At the PBEsol level, tetragonal Sc2GaAlN4 (I-4, #82) shows a K0 of 167 GPa.

At the SevenNet-0 (machine-learned potential) level, tetragonal Hf3Au5 (P4/mmm, #123) shows a G_VRH of 15.74 GPa, an E_Hill of 45.65 GPa, a single-crystal elastic constant C11 of 166.4 GPa, a single-crystal elastic constant C12 of 151.1 GPa, a single-crystal elastic constant C13 of 143.6 GPa and a single-crystal elastic constant C33 of 166.4 GPa.

According to r2SCAN, monoclinic LaY5As6 (C2/m, #12) (-2% biaxial strain in the (010) plane) has a cell volume per atom of 25 Å^3/atom.

According to RPA@r²SCAN, trigonal Zr2C (P-3m1, #164) has a formation energy per atom of -0.7 eV atom⁻¹.

According to r²SCAN+D3(BJ), triclinic TaI5 (P-1, #2) (at 6 GPa) has a calculated minimum vertical band gap of 0.762 eV.

At the PET-OMat-S (machine-learned potential) level, Fe6InSb (P4/mmm) (remark: without LO-TO splitting) shows a highest phonon wavenumber at q = 0 (without LO–TO splitting) of 254 cm-1.

At the PBEsol level, tetragonal FePt2Ga (I4/mmm, #139) (+1% uniaxial strain along [001]) shows a mean transverse strain ε_trans of -0.346 %.

According to DD-RSH-CAM, rhombohedral Mg2YAsO6 (R3, #146) (R3 order with 100% unlike pairs) has a calculated band gap of 7.4 eV.

At the PBEsol level, orthorhombic Cu2Au2In3Sn (Pmm2, #25) shows a formation energy per atom of -0.1 eV atom⁻¹.

According to SevenNet-l3i5+D3(BJ) (machine-learned potential), monoclinic MgAgAlSe3 (Cc, #9) has a formation energy per atom of -0.8 eV atom⁻¹.

According to mTASK, monoclinic Lu2C3N6 (C2/m, #12) has an electron band mass of 0.79 mₑ.

According to HSE06, Zr3W2 (I4/mmm) (+1.6% uniaxial strain along [001]) has a calculated band gap of 0.0 eV.

According to r2SCAN, orthorhombic Mg3SSeTe (Imm2, #44) (remark: doubtful: it includes the strain energy of another functional's geometry) has a formation energy per atom of -1.4 eV atom⁻¹.

According to r2SCAN, LaCoGe (P4/nmm) (on the lattice of LaCoSi) has a DOS near EF (about ±0.2 eV) of 0.558 states/eV per atom, a spin polarisation in the vicinity of the Fermi level of 16.32 % and a maximum atom-resolved spin moment of 0.580 μ_B.

According to r²SCAN-L, orthorhombic Pd7PbSb2 (Fmmm, #69) has a spectral reflectance at 589 nm of 60.67 %, a refractive index at 589 nm of 2.273, a 589 nm extinction coefficient of 3.522, a refractive index at 193 nm of 1.239 and a 193 nm extinction coefficient of 1.617.

According to r2SCAN, tetragonal PtLi8 (I4/mmm, #139) has a unit-cell edge length c of 4.066 Å, a calculated density of 2.731 g/cc and a largest Pt–ligand distance in the first coordination shell of 2.735 Å.